Calculated properties

Zr4Mn3Fe3CoRu in P3m1 / DFT (r2SCAN) / G: 71 GPa / modulus of elasticity in tension: 173 GPa
CuNb2O6 in P21/c, (101) surface / DFT (r2SCAN) / surface energy σ: 0.75 J m-2
NiPt6Al in P4/mmm, (001) surface / DFT (r2SCAN) / surface energy σ: 1.82 J m-2
LuTi5Pt5AuGe6 in R3m / DFT (r2SCAN) / maximum magnetic moment on an individual atom: 0.83 μB / μ_0M: 0.00 T / magnitude of the spin polarization at the Fermi level: 0.00 % / energy by which FM order is favored over the best competing order: -20 meV per magnetic atom
brownmillerite Sr2MnAlO5(310) slab / DFT (r2SCAN) (remark: may be polar) / surface energy σ: 1.36 J m-2
zinc metagermanate in C2/c / DFT (r2SCAN) / volume: 10.4 Å^3/atom
Ca3Mg2WSi2O12 in I41/acd / DFT (r2SCAN) / K_0: 124 GPa
barium cyanate in R-3c / DFT (r2SCAN) / heat of formation: -1.37 eV atom⁻¹
Cd2TeI2 in I-4m2 / r2SCAN+rVV10 / heat of formation: -0.61 eV atom⁻¹
MgHg2Te3 in Cc, interstitial Ag (Ag_i) / r2SCAN+rVV10 (remark: in a cell of 12 atoms) / lattice volume expansion due to a single silver interstitial: 18.1 Å3
digallium trisulfide(110) slab in Imm2 / DFT (r2SCAN) / surface energy σ: 0.45 J m-2
Pt5Zn3 in Cmmm / DFT (r2SCAN) / calculated band-gap energy: 0.00 eV